{"compound": "CuAu-I AlGaAs₂", "system": "Mn_{Al} center, alloy with ordered site occupancies", "method": "DFT-r2SCAN", "shortest Mn–As bond length, q = +1 [Å]": 2.43, "displacement of Mn from the lattice site in charge state +1 [Å]": 0.03, "shortest Mn–As bond length, q = 0 [Å]": 2.47, "displacement of Mn from the lattice site in charge state 0 [Å]": 0.01, "shortest Mn–As bond length, q = -1 [Å]": 2.49, "displacement of Mn from the lattice site in charge state -1 [Å]": 0.01}
{"compound": "the reaction Si3H8* → SiH3SiH2SiH2* + H* on Si-terminated NiSi2(111) precovered with 1.7 PF3 per nm²", "system": "1.15 nm² cell", "method": "RPBE//rev-vdW-DF2", "remark": "only an estimate, as no saddle converged; it binds differently on the clean surface", "E_TS(covered) − E_TS(clean), both relative to the gas phase [eV]": -0.17}
{"compound": "Ca-doped antipolar orthorhombic Pbca Hf₀.₅Zr₀.₅O₂ with 6.25% Ca on the cation sites and 3.12% charge-compensating O vacancies on the O sites", "system": "epitaxial constraint: polar phase (001), biaxial strain 0%, orientation of lowest energy for this phase, 1 SQS, Hf₁₅Zr₁₅Ca₂O₆₂", "method": "r2SCAN+rVV10", "remark": "not checked against measurements", "energy referenced to the polar Pca21 film [meV per formula unit]": -16.4}
{"compound": "zincite (ZnO)", "system": "Ni_{Zn} center, charge 0, spin 1, about Cs symmetry, nucleus: Ni with 4 O at 1.96 to 1.99 Å, part of the defect and with the most spin", "method": "PBEsol on HSE06 geometries", "remark": "transition-metal guests' couplings missed their lab check; the orbital term is left out, and may be large", "dipolar hyperfine parameter T for ⁶¹Ni (A_∥ = A_iso + 2T) [MHz]": 9.01}